At the HSE06 level, tetragonal As1 Co2 La1 Si1 (I4mm) (remark: doubtful: the cell isn't fully relaxed) shows an energy of formation of -0.74 eV/atom.

According to r2SCAN, Cu2SnGeP4 (I-4) has an energy of formation of -0.06 eV/atom.

At the PBEsol level, tetragonal Cu2 Hg1 Ir1 (P4/mmm) shows an energy of formation of 0.20 eV/atom.

According to RPA@r²SCAN, orthorhombic Hf1 Ni5 (Cmmm) has an energy of formation of -0.25 eV/atom.

At the PBEsol level, cubic Ca3 F8 Pb1 (Pm-3m) shows an energy of formation of -3.53 eV/atom.

According to HSE06, tetragonal lithium aluminum telluride (I-42d) has an energy of formation of -0.86 eV/atom.

According to r²SCAN+SOC, tetragonal C2 Mo1 Si1 Ta2 (I4mm) (remark: doubtful: it includes the strain energy of another functional's geometry) has an energy of formation of -0.19 eV/atom.

According to SCAN, hexagonal Be1 S1 Te2 Zn2 (P63mc) (remark: doubtful: it includes the strain energy of another functional's geometry) has an energy of formation of -0.59 eV/atom.

According to r²SCAN+rVV10, hexagonal Au1 In1 Sn1 (P63mc) has an energy of formation of -0.14 eV/atom.

According to r2SCAN, Au2Ga2Te3Se (C2) has an energy of formation of -0.29 eV/atom.

According to BEEF-vdW, monoclinic Sb2 Se5 Sn2 (Cm) has an energy of formation of -0.31 eV/atom. In experiments on Sb2 Se5 Sn2 (phase not stated), the formation enthalpy is -338.6 kJ/mol (298 K, EMF).

At the r2SCAN level, rhombohedral As2 Ga5 P3 (R3m) shows an energy of formation of -0.49 eV/atom.

At the LDA level, rhombohedral Cs1 Sc1 Se2 (R3m) (remark: doubtful: it includes the strain energy of another functional's geometry) shows an energy of formation of -1.62 eV/atom.

According to RPA@r²SCAN, rhombohedral Mg2 N1 Y1 (R-3m) has an energy of formation of -0.36 eV/atom.

According to SG4, PdZn7 (Fm-3m) has an energy of formation of -0.17 eV/atom.

According to AM05, hexagonal In1 Ti2 (P63/mmc) has an energy of formation of -0.16 eV/atom.